Calculated properties

| Formula | Space group | Case | Functional | Remark | Energy of substitution [eV] |
|---|---|---|---|---|---|
| SrRhPF | P4/nmm | substitutional sulfur on the phosphorus site, 1 out of 8 | BLYP | doubtful: it includes the strain energy of another functional's geometry | -0.10 |
| Sc$_6$Ge$_2$PS$_3$ | P-1 | substitutional chlorine on the sulfur site (site 2 of 2), 1 out of 9 | GGA-PBEsol | - | 1.02 |
| La$_4$Ni$_3$Bi$_8$ | P-4m2 | substitutional tin on the bismuth site (site 2 of 4), 1 out of 16 | GAM | doubtful: it includes the strain energy of another functional's geometry | 0.24 |
| GeSi$_5$C$_5$Sn | P3 | substitutional phosphorus on the silicon site (site 1 of 3), 1 out of 15 | GGA-PBEsol | - | 1.52 |
| CaIrO3 | Cmcm | Cl substituting for O (4-fold site), 1 in 18 | rVV10 | doubtful: it includes the strain energy of another functional's geometry | 2.74 |
| Ti$_2$Ag | I4/mmm | substitutional palladium on the silver site, 1 out of 9 | rev-vdW-DF2 | - | -1.10 |
| Mn2CoAl | F-43m | Sb substituting for Al, 1 in 8 | r²SCAN | doubtful | 0.91 |
| rhombohedral BaBiO3 | R-3 | Se substituting for O, 1 in 18 | GGA-PBEsol | - | 2.79 |
| Fe3Al2Ge | P63/mmc | Ni substituting for Fe, 1 in 18 | GGA-PBEsol | - | -0.27 |
| Hf2MoPd | P4/mmm | W substituting for Mo, 1 in 8 | PET-OMat-S (machine-learned potential) | - | 0.38 |
| Pb3SnSSe3 | Pmm2 | P substituting for Se (site 2 of 3), 1 in 12 | LDA | doubtful: it includes the strain energy of another functional's geometry | 1.14 |
| ZrSnS$_2$Se$_2$ | P-1 | substitutional aluminum on the tin site, 1 out of 4 | rev-vdW-DF2 | doubtful: it includes the strain energy of another functional's geometry | -1.12 |
| MgNiIn$_5$ | P4/mmm | substitutional silver on the magnesium site, 1 out of 4 | r²SCAN | - | 0.53 |
| hexagonal YSi$_2$ | - | substitutional magnesium on the yttrium site, 1 out of 8 | HSE | - | 2.85 |
| K$_2$TcF$_6$ | P-3 | substitutional barium on the potassium site, 1 out of 6 | OFR2 | doubtful: it includes the strain energy of another functional's geometry | -2.83 |
| K$_2$VCl$_3$F | Immm | substitutional bromine on the chlorine site (next to 1 V), 1 out of 15 | HSE | not the ground state | 0.40 |
| Hf$_3$S$_5$Te | P3m1 | substitutional bismuth on the tellurium site, 1 out of 4 | r2SCAN+D3(BJ) | - | 1.44 |
| chalcopyrite MgSiP2 | I-42d | Zr substituting for Mg, 1 in 10 | WC | doubtful: it includes the strain energy of another functional's geometry | 1.27 |
| V$_3$Mo$_3$B$_4$ | C2 | substitutional titanium on the vanadium site (6-fold site), 1 out of 9 | MACE-MPA-0 (machine-learned potential) | - | -0.27 |
| Ni$_2$Zr$_2$Ge$_3$ | P2$_1$/m | substitutional gold on the nickel site, 1 out of 8 | r²SCAN | - | 1.22 |
| Au$_3$Ag$_{12}$Cu | P4/mmm | substitutional mercury on the gold site (site 1 of 2), 1 out of 6 | HSE | - | 0.03 |
| ScBi$_4$SbTe$_9$ | Cm | substitutional lead on the bismuth site (site 3 of 4), 1 out of 12 | HSE06+D3(BJ) | - | 0.19 |
| TaAs | I4$_1$md | substitutional bismuth on the arsenic site, 1 out of 18 | r2SCAN+rVV10 | - | 3.10 |
| Hf$_2$TiSSe$_5$ | Cm | substitutional bromine on the selenium site (site 5 of 5), 1 out of 15 | SevenNet-0 (machine-learned potential) | doubtful: it includes the strain energy of another functional's geometry | -0.44 |